DFT (r2SCAN) run on molybdenum phosphide (MoP) (P-6m2, #187), substrate-free layer, 0.8 nm thick, parallel to the (0001) plane, 5 atomic layers, Mo-terminated on both sides, ordered F adlayer of 5.5 atoms/nm² on the top surface, T = 300 K, transport along [11-20] (remark: not checked against measurements; for the clean film: magnetic here, unlike the bulk, perhaps spuriously; for the clean film: functionals differ widely on its moments) finished: ratio to the clean film's ballistic conductance (along the same crystal direction) = 0.837
RPBE on rescaled r2SCAN geometries run on TiSi2 (Fddd), free-standing 1.07 nm thick (001) film, with a the shortest axis and c the longest, 5 atomic layers, with 5.1 N atoms/nm² adsorbed in an ordered layer on the top face, 300 K, current along [100] (remark: not checked against measurements; for the clean film: functionals differ widely on its moments) finished: ratio to the clean film's ballistic conductance (along the same crystal direction) = 0.901
RPBE on rescaled r2SCAN geometries run on cobalt monosilicide (CoSi) (P213, #198), substrate-free layer, 0.66 nm thick, parallel to the (100) plane, 12 atomic layers, Co/Si termination on both surfaces, each cut 0.87 Å above the next Co/Si layer, ordered F adlayer on the top surface at 5.2 atoms/nm², T = 300 K, transport along the higher-conductance in-plane <100> direction (remark: not checked against measurements; functionals differ widely on its moments; for the clean film: very sensitive to the Fermi level) finished: ratio to the clean film's ballistic conductance (along the same crystal direction) = 0.917
DFT (r2SCAN) run on niobium arsenide (NbAs) (I41md, #109), substrate-free layer, 1.77 nm thick, parallel to the (001) plane, thickness: 12 atomic layers, termination: asymmetric (Nb on top), top-side adsorbate: ordered O at 8.3 atoms/nm², temperature: 300 K, transport axis: in-plane <100> with the lower conductance (remark: not checked against measurements; for the clean film: magnetic here, unlike the bulk, perhaps spuriously) finished: ratio to the clean film's ballistic conductance (along the same crystal direction) = 0.952